At the GGA-PBEsol level, a (10-10)-oriented Ag3MgCa2 surface in P-3m1 (4.3 Å film) shows a near-Fermi-level density of states (DOS, window half-width ≈ 0.2 eV) of 0.466 states/eV per atom.